Simulation summary

* In3Al2AsSb4 [C2], Si substituting for Sb (site 3 of 4), 1 in 12: r²SCAN+SOC (remark: doubtful: it includes the strain energy of another functional's geometry) substitution energy E_sub 1.3 eV